Task: estimate the DFT-LDA result for Cu4AlGa2BS8 in C2 (remark: doubtful: it includes the strain energy of another functional's geometry).
Answer: energy of mixing from Cu2AlGaS4 and Cu2GaBS4 in the I-4 structure 17.61 meV/atom